Computed values

crystal; space group; theory; remark; ΔE relative to the I-42d configuration [meV/atom]
LiAlO2; Aem2; MS2; doubtful: it includes the strain energy of another functional's geometry; 91.88